Simulation summary

cubic NTi (space group Fm$\bar{3}$m), cleavage along a (100) plane doped with Si at Ti sites, 1 Si per 4 primitive 2D cells (2.79 nm⁻²), neutral cell, cleavage plane between layers 2.12 Å apart, both faces expose Ti and N / r²SCAN (remark: not checked against measurements) / rigid ΔW$_{sep}$ per Si atom (doped minus pure crystal) -0.05 eV / maximum traction under rigid separation 33.2 GPa / change in peak cohesive stress (σ$_{max}$ − σ$_{max}$,pure)/σ$_{max}$,pure 3.6 %